Calculated properties

YScAl<sub>2</sub>N<sub>4</sub> [C2/m], neutral N vacancy (next to 3 Al, 2 Sc and 1 Y), relative to the pure elements, supercell of 32 atoms
functional: HSE06
remark: doubtful: it includes the strain energy of another functional's geometry
ΔE<sub>f</sub>: 4.1 eV

PdCr<sub>2</sub>Te<sub>4</sub> [I4<sub>1</sub>/amd], neutral Te-on-Cr antisite defect, 28 atoms/cell
functional: r2SCAN
D(E) averaged from about 0.4 eV below to about 0.4 eV above E<sub>F</sub>: 0.473 states/eV per atom
spin polarization around the Fermi energy: 4.12 %
total spin magnetic moment of the cell: 18.79 μB
maximum atom-resolved spin moment: 3.181 μB

Hf<sub>2</sub>Zr<sub>2</sub>S<sub>3</sub>Se<sub>5</sub> [P1]
functional: r²SCAN+rVV10
calculated largest energy gap near the Fermi level: 0.590 eV
calculated HOMO-LUMO gap: 0.590 eV

Sc<sub>3</sub>AsSe<sub>2</sub> [C2/m]
functional: PBEsol
atomic volume: 20 Å³/atom

ZrTiPd [P4/mmm], neutral Zr vacancy, 54 atoms/cell
functional: MS-PBEl
D(E) averaged from about 0.4 eV below to about 0.4 eV above E<sub>F</sub>: 0.828 states/eV per atom

(10-10) MgAgCl<sub>3</sub> surface [P-31m], d<sub>slab</sub> = 17.0 Å
functional: HSE06
ionization potential: 8.3 eV

Ti4FePd3 [P4/mmm], (110) surface, 8.0 Å film
functional: PET-OMat-S (machine-learned potential)
surface energy γ: 1.7 J/m2

(110) La<sub>4</sub>Pd<sub>2</sub>Sn<sub>5</sub> surface [C2/m], d<sub>slab</sub> = 8.6 Å
functional: SOGGA
work function φ: 3.7 eV

(311) L12 CrPt<sub>3</sub> surface, d<sub>slab</sub> = 5.8 Å
functional: PET-OMat-S (machine-learned potential)
surface energy γ: 2.1 J/m2

TiTa2 [I4/mmm], (110) surface, 13.9 Å film
functional: HSE06
work function φ: 4.8 eV

CaLa<sub>2</sub>O<sub>2</sub>, slab model of the (101) surface, thickness t ≈ 12 Å (ordered-cell indices)
functional: PBEsol
a: 4.098 Å
lattice parameter b: 18.25 Å
mean nearest-neighbour distance: 2.585 Å
geometric thickness (center to center of the outermost atoms): 10.28 Å

SrGaSiH [P3m1], Al incorporated on the Ga sublattice, 1-in-9 replacement
functional: PBEsol
ΔE<sub>sub</sub>: 0.0 eV

cubic Cu<sub>3</sub>N, Nb incorporated on the Cu sublattice, 1-in-24 replacement
functional: OFR2
remark: doubtful: it includes the strain energy of another functional's geometry
ΔE<sub>sub</sub>: 0.9 eV

BaSrMgS<sub>2</sub>Br<sub>2</sub> [Cmcm]
functional: r2SCAN
atomic volume: 28 Å³/atom

TiCu2Ga [Fm-3m], (110) surface, 4.2 Å film
functional: r²SCAN+D3(BJ)-ATM
D(E) averaged from about 0.2 eV below to about 0.2 eV above E<sub>F</sub>: 0.863 states/eV per atom

(101) La<sub>4</sub>PdNi surface [P4/mcc], d<sub>slab</sub> = 4.7 Å
functional: r2SCAN
remark: doubtful: it includes the strain energy of another functional's geometry
surface energy γ: 0.7 J/m2